Simulation summary

crystal  case  theory  remark  calculated mean energy of the second-lowest minority-spin Si p level in the gap (above the valence band edge) [eV]  calculated bottom of the second-lowest minority-spin Si p level in the gap (above the valence band edge) [eV]  calculated top of the second-lowest minority-spin Si p level in the gap (above the valence band edge) [eV]  filling of the second-lowest minority-spin Si p level in the gap [%]  share on Si of the second-lowest minority-spin Si p level in the gap [%]
silicon-doped cubic BN (space group F-43m), 1.56% N-site substitution, 1.3×10²¹ cm⁻³  regular array of uncharged dopant atoms, r2SCAN-optimized cell of the undoped host, site point group 3m, spin-orbit effects omitted  LAK on r²SCAN geometries  not checked against measurements; another form is close in energy, and other methods may prefer it  2.70  2.56  2.91  0.0  27